Computed values

Crystal, Symmetry, System, Theory, Remark, E_form (EF at midgap) [eV]
Sr2NbN3, C2/c, "interstitial Sr, in the growth that favours it most", r2SCAN with HSE06 band edges, further charges may be stable, 1.79